DFT results

Within PET-OMat-S (machine-learned potential), orthorhombic B2 Nb1 V1 (space group Pmc2₁) is found to have a bulk modulus B_0 of 260 GPa.
Within DFT-PBEsol, ZrAl2Si (space group Cmcm) is found to have a bulk modulus B_0 of 118 GPa.
Within SevenNet-l3i5 (machine-learned potential), tetragonal Cu1 Mo1 Pt2 (space group P4/mmm) is found to have a bulk modulus B_0 of 190 GPa.
orthorhombic Al2 Cu1 Ga1 Ge2 Sc3 (space group Amm2) was studied in DFT-PBEsol, where its bulk modulus B_0 equals 99 GPa.